DFT results

formula  space group  case  method  remark  result
calcium tungsten oxide (Ca<sub>3</sub>WO<sub>6</sub>)  P2<sub>1</sub>/c, no. 14  +2.4% biaxial strain in the (100) plane  DFT-r2SCAN  -  energy relative to the unstrained cell 11.07 meV/atom; mean in-plane stress, positive in tension 5.589 GPa
ZnGa<sub>2</sub>SiAs<sub>2</sub>P<sub>2</sub>  Fmm2, no. 42  -  DFT-HSE06  -  highest zone-centre vibration of the computed cell 461.7 cm⁻¹; energy of mixing from ZnGa2SiAs4 and ZnGa2SiP4 in the I-42m structure 8.459 meV/atom
TiNiSi4  P4/mmm  -  DFT-r2SCAN  -  resistivity at 300 K 15.9 μΩ cm
intermetallic Co<sub>2</sub>In<sub>3</sub>  P-3m1, no. 164  -  DFT-HSE06  doubtful  lowest optical phonon at the zone centre (negative if imaginary) 82.71 cm⁻¹
hcp Cd  -  -2.25% uniaxial strain along [11-20]  DFT-r2SCAN  doubtful: the k-mesh, or the interpolation on it, may be too coarse  longest distance from Cd to its first shell of neighbours 3.493 Å; mean transverse strain 2.579 %
TiSiO4  F-43m  -  DFT-PBEsol  doubtful  hole mass (harmonic mean over directions) 1.631 m_e
intermetallic NaIn<sub>3</sub>  I4/mmm, no. 139  -  DFT-HSE06  without LO-TO splitting  highest zone-center phonon 168 cm-1
intermetallic MnAu<sub>2</sub>  I4/mmm, no. 139  -  r2SCAN+rVV10  -  volume 16.4 Å³/atom